Simulation summary

Ga8 Pt3 Tm3 (Immm), (130) face by r2SCAN => surface energy 1.34 J/m²
perovskite calcium iridate by r2SCAN => mean surface energy of the equilibrium shape 1.07 J/m², share of the equilibrium shape on its main form of face 43 %
O11 V2 W2 (P-1), (1-10) face by r²SCAN+U+rVV10 => ionization potential 8.43 eV
Ca3N2 (tricalcium dinitride) (P-1) by r2SCAN => density 2.66 g/cm³, energy above competing phases 49 meV/atom, cohesive energy 4.07 eV/atom [observed: Ca3N2 (γ, orthorhombic): density = 2.73 g/cm³ (theoretical density)]